YFeC [Pnma]
functional: r²SCAN
incompressibility: 122 GPa

MoPO4 [Cmcm]
functional: r²SCAN
incompressibility: 102 GPa